When a neutral Ge-on-Hf antisite defect (Ge_Hf) in HfGeO4 in C2/c (calculated in a cell of 24 atoms) is calculated with DFT (PBEsol) (remark: doubtful: it relaxed to a cell whose proportions differ from the given one's by over 8%), the theoretical largest energy gap near the Fermi level is 1.828 eV and the theoretical HOMO-LUMO gap is 1.828 eV.
We ran optB88-vdW on a neutral Pd vacancy (next to 4 La and 8 Pd) in LaPd6Bi in P4/mmm (32-atom cell) and found that its density of electronic states g(E) within roughly 0.4 eV on either side of the Fermi level is 0.396 states/eV per atom.
We ran GW (G0W0@r2SCAN) on substitutional Ni on the Li site (Ni_Li) in cation-ordered rock-salt Li3NbO4 (1 out of 12) and found that its theoretical HOMO-LUMO gap is 1.414 eV.
When a neutral vacant Pd site (Va_Pd) (8-fold site) in HfTi3Pd2 in P4mm (calculated in a cell of 24 atoms) is calculated with r2SCAN meta-GGA, the density of electronic states g(E) within roughly 0.4 eV on either side of the Fermi level is 0.798 states/eV per atom.
We ran LAK on a neutral vacant Si site (Va_Si) (next to 2 Si and 2 Sn) in Sn5Ge3Si4 in P1 (24-atom cell, chemical potentials of the pure elements) (remark: doubtful) and found that its ΔEf is 1.84 eV.
We ran HSE06 hybrid DFT on MgYAl(10-10) surface in P63/mmc (t_film = 8.7 Å) and found that its WF is 3.60 eV.
We ran DFT (PBEsol) on Ti6Ge2Pt in P-62m and found that its ΔHf is -0.66 eV per atom.
When substitutional Bi on the Hf site (Bi_Hf) (site 2 of 2) in BaHf3N4 in P63/mmc (1 out of 18) is calculated with r2SCAN meta-GGA, the density of electronic states g(E) within roughly 0.4 eV on either side of the Fermi level is 0.256 states/eV per atom.
When HfNbTi2C4(010) surface in Cm (t_film = 6.3 Å) is calculated with r2SCAN meta-GGA, the average distance from each atom to its closest neighbor is 2.052 Å, the z_max − z_min of the slab's atomic positions is 4.678 Å and the shortest interatomic distance is 2.011 Å.
We ran r2SCAN+D3(BJ)-ATM on Zn4S3Te(11-20) surface in R3m (t_film = 9.8 Å) and found that its theoretical E_gap is 2.14 eV.
When Ge substituting for P in Al6N5P in P31m (1 in 6) is calculated with DFT (PBEsol), the total spin magnetic moment of the cell is 1 μ_B and the largest local magnetic moment (spin contribution) is 0.252 μ_B.
When Ba2NiGe in R3m is calculated with r2SCAN meta-GGA, the mean atomic volume is 36.4 Å^3/atom.